Calculated properties

hexagonal magnesium diboride | PBE+D3 | vL 11.0 km/s | shear-wave speed 6.87 km/s | Debye characteristic temperature 1047 K; vs experimental value: Debye temperature 1050 K (calorimetric, specific heat)